Computed values

Compound, Space group, Method, Remark, Result
BaPdSi₂, "Cmcm, #63", r2SCAN, -, N_5d(EF) of Ba in states/(eV·Ba atom) 0.53; N_4d(EF) of Pd in states/(eV·Pd atom) 0.33; N_3p(EF) of Si in states/(eV·Si atom) 0.54
Na₃AlSe₃, "P2₁/c, #14", r²SCAN+rVV10, -, average partial charge on sodium by Bader partitioning 0.86 e; average partial charge on aluminum by Bader partitioning 2.22 e; average partial charge on selenium by Bader partitioning -1.60 e
Mn2FeCo, F-43m, r2SCAN, -, electronic DOS at the Fermi energy 0.87 per eV per atom
Zn2MnO3, Cc, r²SCAN+U, -, total magnetic moment per atom 0.0 μB per atom
CeY2S5, Cmcm, r²SCAN+rVV10 shifted to the HSE06 gap, -, index of refraction along a at a wavelength of 589 nm 2.69; index of refraction for b-polarized light (589 nm) 3.00; refractive index along the c axis at 589 nm 3.08
FeB, "I4₁/amd, #141", r2SCAN, -, ε2 at 3 eV excluding the intraband (Drude) term 13; ε2 at 5 eV excluding the intraband (Drude) term 8.9
NdRhGe, "Pnma, #62", r2SCAN, -, average partial charge on neodymium by Bader partitioning 1.44 e; average partial charge on rhodium by Bader partitioning -0.96 e; average partial charge on germanium by Bader partitioning -0.48 e
Y₂NiAg₃, "Pmm2, #25", r2SCAN, -, "abs. cross section per particle volume (small sphere in water, 400–700 nm) 26 μm²/μm³; abs. cross section per particle volume (small sphere in water, 700–1350 nm) 5.1 μm²/μm³"
MgMnRh₂, "P4/mmm, #123", r2SCAN, -, cell volume per atom 14 A^3/atom
Cs₂NaCrCl₆, "P3̄m1, #164", r²SCAN+U+rVV10, -, electron DOS effective mass 8.6 m_e; NC (300 K) 6.3e+20 per cm³; energy offset of the next same-spin conduction band 0.04 eV; effective mass of holes 14 m_e; hole DOS mass mdh 13 m_e; VB effective density of states at room temperature 1.2e+21 per cm³
Sr₃Ag₉Zn₂, "Immm, #71", r2SCAN, -, "L* value 89; CIELAB a* (+ red, − green) 0.00; CIELAB b* 1; chroma C* 1"
RbAgSe₃, "C2/c, #15", r²SCAN+rVV10, -, conduction-band effective mass 0.33 m_e
La₂Zn₄AlGe₃, "P4̄m2, #115", r2SCAN, -, Zn–Ge nearest-neighbor distance 2.46 Å; Zn–Al nearest-neighbor distance 2.57 Å; La–Ge nearest-neighbor distance 3.31 Å
LaHfCu₁₀, "Pmmm, #47", r2SCAN, -, La 5d orbital occupancy per atom 2.6; normalized first moment of the occupied La 5d projected density of states about EF -2.81 eV; La 4f orbital occupancy per atom 0.2; normalized first moment of the occupied La 4f projected density of states about EF -2.43 eV; Hf 5d orbital occupancy per atom 3.1; normalized first moment of the occupied Hf 5d projected density of states about EF -2.65 eV
CsHgRuCl6, P312, r²SCAN+rVV10, -, largest sphere-integrated spin magnetic moment 0.72 μ_B
PdInIrO6, P-31c, r2SCAN, -, Ir–O nearest-neighbor distance 1.95 Å; Pd–O nearest-neighbor distance 2.00 Å; In–O nearest-neighbor distance 2.19 Å
ordered Sr₀.₅Ca₀.₅Sn₃, "P6̄m2, #187", r2SCAN, -, average Bader volume per Sr atom 19.8 Å^3; average Bader volume per Ca atom 15.8 Å^3; average Bader volume per Sn atom 32.1 Å^3
La₂PtCu₃As₄, "P4̄m2, #115", r2SCAN, -, product of resistivity and electron mean free path along the least favourable axis 54.9 ×10⁻¹⁶ Ω m²
MgIn5Ga2, I4/mmm, r2SCAN, elastically unstable, mass density 6.43 g/cm3
ordered Hf₀.₅Zr₀.₅B₂, "P6/mmm, #191", r2SCAN, -, stiffness matrix element C11 601 GPa; stiffness matrix element C12 58.3 GPa; stiffness matrix element C13 121 GPa; stiffness matrix element C33 454 GPa; stiffness matrix element C44 264 GPa
LiPaNS, "R3̄m, #166", r2SCAN, -, conduction-band effective mass 4.20 m_e
LaRhAuSi2, I-4m2, r2SCAN, -, shear modulus G 50.5 GPa; Young's modulus 134 GPa; Poisson's ratio σ 0.33; mass density 8.89 g/cm3; bulk modulus B 129 GPa; A^U 0.93
Nb₄AlSb₂, "I4/mcm, #140", r2SCAN, -, product of resistivity and electron mean free path along the least favourable axis 79.8 ×10⁻¹⁶ Ω m²
La₂Zn₅In, "Cmcm, #63", r2SCAN, -, "L* value 80; CIELAB a* (+ red, − green) 0.00; CIELAB b* -1; chroma C* 1"